With r2SCAN meta-GGA, we obtain for marcasite-type ruthenium diantimonide(010) (thickness t = 10.0 Å) a work function φ of 4.7 eV.

With revPBE, we obtain for MnP-type palladium monosilicide(010) (thickness t = 5.2 Å) a work function φ of 4.4 eV.

With GGA-PBEsol, we obtain for the (10-10) surface of AuInO2 (space group R-3m) (4.8 Å film) a work function φ of 5.6 eV.

Calculations on a 2D sheet of tantalum tungsten sulfide (TaWS4) (space group No. 51) (2L) with PBE+rVV10L yield a work function φ of 5.9 eV.

With GGA-PBEsol, we obtain for a (110)-oriented surface of YHg intermetallic (space group No. 221) (thickness t = 15.6 Å) a work function φ of 3.6 eV.

With DFT-LDA, we obtain for ε-AuSn2(100) (thickness t = 3.5 Å) a work function φ of 4.5 eV.

As measured, WSi2 (I4/mmm) has a work function of 4.7 eV (300 K). With PW91, we obtain for hexagonal tungsten disilicide(0001) (thickness t = 8.9 Å) a work function φ of 4.3 eV.

With GGA-PBEsol, we obtain for a (100)-oriented surface of zirconium nitride (Zr2N) (space group No. 136) (thickness t = 13.4 Å) a work function φ of 3.3 eV.